Calculated properties

formula; symmetry; case; functional; remark; result
Mg2SeTe; Cm; As substituting for Se (site 2 of 2), 1 in 12; PBEsol; -; substitution energy 2.77 eV
tetragonal IrTi3O; I4/mcm; Ir-site In, on 1 of 8 sublattice sites; HSE06; -; density of states within about 0.4 eV of the Fermi energy 0.539 states/eV per atom
Sc3ZrN4; Cmmm; neutral Sc vacancy (site 2 of 2), 32-atom cell; r²SCAN; -; density of states within about 0.4 eV of the Fermi energy 0.084 states/eV per atom
Hf2TiVTe8; C2/m; -; v2-sregTM; -; magnetization M 0.12 Bohr magnetons per atom
Sc5SiS4; I4/m; Ni substituting for Si, 1 in 4; HSE06; doubtful: it includes the strain energy of another functional's geometry; substitution energy 1.00 eV
triclinic V3NbS12; P1; -; r2SCAN+D3(BJ); -; magnetization M 0.17 Bohr magnetons per atom
BaRh3Ge2; P6/mmm; -; PBEsol; -; calculated energy gap 0.00 eV
Hf3SnS8; P2/m; La substituting for Hf (site 1 of 2), 1 in 6; PBEsol; doubtful; "net spin magnetization integrated over the cell 0.291 μ_B; largest local magnetic moment (spin contribution) 0.070 μ_B"
NbMoF6; P4/mmm; -; r²SCAN; doubtful; "density of states within about 0.4 eV of the Fermi energy 0.383 states/eV per atom; spin polarisation in the vicinity of the Fermi level -0.04 %"
monoclinic Zn5Au; P21/m; -; MACE-MPA-0 (machine-learned potential); doubtful; cell volume per atom 15.2 A^3/atom
tetragonal Cu3AgSr2P4; P-4m2; neutral Cu vacancy (4-fold site), 30-atom cell, chemical potentials of the pure elements; HSE06; doubtful: it includes the strain energy of another functional's geometry; formation energy E_f 1.13 eV
rhombohedral Al9Mg5; R-3m; neutral antisite Mg on the Al sublattice (site 1 of 3), supercell of 56 atoms; r²SCAN; -; density of states within about 0.4 eV of the Fermi energy 0.390 states/eV per atom
rhombohedral Au3Sc4Ge; R-3m; -; HSE06; -; calculated energy gap 0.00 eV
orthorhombic ordered Hf0.5Zr1.5Ti2Al3; Imm2; -; r²SCAN; -; "density of states within about 0.4 eV of the Fermi energy 0.601 states/eV per atom; energy of mixing ΔE_mix (reference states: Hf2Ti2Al3 and Zr2Ti2Al3, both in space group P6/mmm) 0.575 meV/atom"
tetragonal AuNiTaTi(110) surface; P4mm; 9.0 Å thick layer; HSE06; -; density of states within about 0.2 eV of the Fermi energy 0.533 states/eV per atom
rhombohedral Sc2Y3; R-3m; neutral antisite Y on the Sc sublattice, supercell of 35 atoms, under yttrium-rich conditions; MACE-MPA-0 (machine-learned potential); -; formation energy E_f 0.10 eV